DFT results

compound  system  theory  E_LUMO − E_vac of the slab after reaction, with any gaseous byproduct removed [eV]
α-cristobalite SiO₂(101) with a single-silanol surface concentration of 4.9 × 10¹⁴ cm⁻²  reaction O-AlEt(OH)* + H2O → O-Al(OH)2* + C2H6 (co-reactant's ligand exchange; following O-H* + AlEt3 → O-AlEt2* + C2H6 and then O-AlEt2* + H2O → O-AlEt(OH)* + C2H6; the grafted Al is bonded to one O and one OH of the surface), lateral cell size 1.63 nm²  HSE06-D3(BJ)//r2SCAN+rVV10  -1.29